Simulation summary

In<sub>3</sub>AlP<sub>2</sub>Sb<sub>2</sub> [R3m, rhombohedral], neutral aluminum vacancy defect, 32-site supercell / PBEsol (remark: doubtful) / net spin moment of the cell: 0.384 μB / largest spin moment on one atom: 0.037 μB